DFT results

Within PBEsol on HSE06 geometries, F on O's site next to interstitial H in monoclinic ZrO2 [P21/c] (charge +1, spin 1/2, on the O site with 3 Zr at a mean 2.09 Å, about C1 symmetry, nucleus: Zr with 7 O at 2.05 to 2.25 Å, 3.34 Å from the atom with the most spin) (remark: hardly checked against measurements for such a metal; this charge is never the stable one; the orbital term is left out, and may be large; the isotropic part lacks core polarization) is found to have an axial ⁹¹Zr hyperfine coupling b (A∥ = a + 2b) of 1.36 MHz.